Simulation summary

Within HSE06 hybrid DFT, an O interstitial in MoIn6O12 (R-3) is found to have a (3+/2+) charge transition level above the VBM of 0.96 eV, a (3+/2+) charge transition level below the CBM of 2.71 eV, a (2+/+) charge transition level above the VBM of 1.30 eV, a (2+/+) charge transition level below the CBM of 2.37 eV, a (+/0) charge transition level above the VBM of 1.66 eV and a (+/0) charge transition level below the CBM of 2.01 eV.
Within DD-RSH-CAM, an Al-on-Ca antisite defect in beta-Al2Ca3N4 (at (0, 0.1, 0.25) on a 4e lattice site) is found to have a (+/0) charge transition level above the VBM of 3.27 eV, a (+/0) charge transition level below the CBM of 1.22 eV, a (0/−) charge transition level above the VBM of 3.68 eV and a (0/−) charge transition level below the CBM of 0.81 eV.
A Sn atom occupying a Hf lattice site next to a W atom occupying a Hf lattice site in monoclinic hafnium oxide was studied in PBE0, where its (2+/+) charge transition level above the VBM equals 3.31 eV, its (+/0) charge transition level above the VBM equals 3.91 eV, its (0/2−) charge transition level above the VBM equals 4.88 eV and its (2−/3−) charge transition level above the VBM equals 5.84 eV.
A vanadium-on-Cd antisite defect in brannerite-type cadmium metavanadate (C2/m) was studied in HSE06 hybrid DFT, where its (3+/2+) charge transition level above the VBM equals 1.53 eV, its (3+/2+) charge transition level below the CBM equals 2.15 eV, its (2+/+) charge transition level above the VBM equals 1.67 eV, its (2+/+) charge transition level below the CBM equals 2.01 eV, its (+/0) charge transition level above the VBM equals 2.99 eV and its (+/0) charge transition level below the CBM equals 0.70 eV.
Within r2SCAN with HSE06 band edges, a Co atom occupying a Ga lattice site in ZB gallium arsenide (remark: further charges may be stable) is found to have a (0/−) charge transition level above the VBM of 0.19 eV and a (0/−) charge transition level below the CBM of 1.17 eV. Experiment gives GaAs (F-43m) a defect level above the valence band of 0.16 eV (for Co, acceptor).
Mg at an interstitial site in t-zirconia was studied in HSE06 hybrid DFT (remark: further charges may be stable), where its (2+/+) charge transition level above the VBM equals 5.22 eV and its (2+/+) charge transition level below the CBM equals 0.51 eV.
O vacancy in Ag3BiO3 (I41) (site 8b at 0.04 0.91 0.66) was studied in DD-RSH-CAM, where its (2+/+) charge transition level above the VBM equals 1.22 eV, its (2+/+) charge transition level below the CBM equals 1.76 eV, its (+/0) charge transition level above the VBM equals 1.25 eV and its (+/0) charge transition level below the CBM equals 1.72 eV.
A Li atom occupying a Mg lattice site in magnesium oxide (Fm-3m) was studied in HSE06 hybrid DFT, where its (+/0) charge transition level above the VBM equals 0.03 eV, its (+/0) charge transition level below the CBM equals 6.51 eV, its (0/−) charge transition level above the VBM equals 0.38 eV and its (0/−) charge transition level below the CBM equals 6.16 eV. In the lab, MgO (Fm-3m) shows a defect level above the valence band of 0.69 eV (single crystal, for Li, acceptor, Li on Mg site, [Li]0 to [Li]- + hole, thermal activation energy of relaxation, thermally stimulated depolarization) and a defect level above the valence band of 0.6 eV (for Li, acceptor on Mg site, hole release energy).
A Zr atom occupying an In lattice site in SnIn2O5 (Cmcm) was studied in r2SCAN with HSE06 band edges, where its (+/0) charge transition level above the VBM equals 2.89 eV and its (+/0) charge transition level below the CBM equals 0.03 eV.
A S atom occupying a F lattice site in PtOF2 (Pca21) (site 4a: 0.16 0.73 0.17) was studied in HSE06 hybrid DFT, where its (+/0) charge transition level above the VBM equals 0.61 eV and its (+/0) charge transition level below the CBM equals 1.80 eV.
Within PBE0, an Al atom occupying a Si lattice site next to a B atom occupying a Si lattice site in alpha-quartz silica (P3221) (remark: the host may rearrange around Al_Si–B_Si(0)) is found to have a (0/−) charge transition level above the VBM of 2.40 eV.
Within HSE06 hybrid DFT, an O interstitial in Ca4Si2O7F2 (P21/c) is found to have a (2+/+) charge transition level above the VBM of 0.56 eV, a (2+/+) charge transition level below the CBM of 5.89 eV, a (+/0) charge transition level above the VBM of 0.94 eV, a (+/0) charge transition level below the CBM of 5.51 eV, a (0/2−) charge transition level above the VBM of 2.93 eV and a (0/2−) charge transition level below the CBM of 3.52 eV.